First-principles data

Experimentally, Si2Te3 (P-31c) has a band gap of 2.2 eV. Experimentally, Si2Te3 (hexagonal, P-31c) has a density of 4.53 g/cm³ (X-ray).
Q: What does HSE06 give for Si2Te3 (C2/c)?
A: The theoretical smallest direct gap is 2.62 eV, the density ρ is 3.89 g/cm³ and the energy relative to competing phases is 8 meV per atom.

Q: What does r²SCAN give for ordered Cs2Te1.5S1.5 (01-1) (P1)?
A: The surface energy is 0.2 J m-2.

Q: What does r²SCAN give for Fe5AlSi4 (P4/mmm)?
A: The spin polarization P of the electric current (P < 0 for minority spin) is 0.00 %, the smallest unscreened plasma frequency for any polarisation direction is 3.20 eV, the ħω_p (largest principal component) is 4.38 eV, the electron mean free path–resistivity product λρ_0 is 19.1 10⁻¹⁶ Ω m², the resistivity times electron mean free path along the axis where the product is smallest is 16.3 10⁻¹⁶ Ω m² and the worst-axis ρλ product is 29.7 10⁻¹⁶ Ω m².

Q: What does HSEsol give for WO3 (P3)?
A: The magnetic moment per atom is 0.0 μB per atom.